At the r2SCAN level, Ru on Si's site at the 30° Shockley partial in Si (Fd-3m) (Burgers vector 1/6⟨112⟩, line along ⟨110⟩, glide plane (111), core structure: glide set, with its core atoms paired along the line, one defect per 15.4 Å of line) (remark: this method missed its lab check) shows a defect–dislocation interaction energy, attraction counted as positive, Fermi energy 0.14 eV above the valence band edge of 0.08 eV and a defect–dislocation interaction energy, attraction counted as positive, Fermi energy 0.73 eV above the valence band edge of 0.25 eV.